First-principles data

Formula & Space group & System & Method & Result \\
\hline
(110)-oriented RhCo surface & #123 & 9.2 Å thick & BEEF-vdW & density of states within about 0.2 eV of the Fermi level 1.470 states/eV per atom; spin polarisation near the Fermi level -51.84 %; largest spin moment on one atom 2.077 μB \\
MgRh₂Zn₂ & - & (100)-cut slab, thickness ≈ 14 Å, indices referred to the ordered cell, In substituted for the outermost Zn & HSE & density of states within about 0.2 eV of the Fermi level 0.264 states/eV per atom \\
MgZrRhZn & #216 & - & GGA-PBEsol & density of states within about 0.2 eV of the Fermi level 0.700 states/eV per atom; mean Fermi velocity 4.151 10⁵ m/s; shear modulus (Hill average) 43.01 GPa; Young's modulus (Hill average) 115.8 GPa; elastic constant C11 159.9 GPa; elastic constant C12 108.4 GPa \\
HfAuCuIn & - & (110) film, about 9 Å thick, with Zn for the outermost Cu & r²SCAN & density of states within about 0.2 eV of the Fermi level 0.291 states/eV per atom \\
Au₅Ga₂Ge₂ & #12 & - & HSE & density of states within about 0.2 eV of the Fermi level 0.324 states/eV per atom \\
(110)-oriented MoRu₂Si surface & #123 & 6.0 Å thick & GGA-PBEsol & density of states within about 0.2 eV of the Fermi level 0.852 states/eV per atom \\
WIr3 & Pm-3m & (111) surface, 8.9 Å film & GGA-PBEsol & density of states within about 0.2 eV of the Fermi level 0.652 states/eV per atom \\
Hf2TaS4Se2 & C2/m & sheet, 2 layers & vdW-DF-cx & density of states within about 0.2 eV of the Fermi level 0.342 states/eV per atom \\